formula & symmetry & functional & remark & result \\
\hline
Ru3O3F8 & P4/mcc & r²SCAN & with most of the surface rearranged & area-weighted mean surface energy from the Wulff construction 0.45 J/m²; particle flatness (Wulff model) 1; sphericity of the Wulff shape 0.88; energy of formation for a particle 5 nanometres in size -1.563 eV atom⁻¹ \\
Mg3B2N4 & Ccce & r²SCAN & with most of the surface rearranged & area-weighted mean surface energy from the Wulff construction 0.85 J/m²; percentage of total facet area from the dominant form in the equilibrium morphology 58 %; particle flatness (Wulff model) 1.21; equilibrium crystal shape (ECS) elongation 1.38; sphericity of the Wulff shape 0.85; energy of formation for a particle 5 nanometres in size -0.974 eV atom⁻¹ \\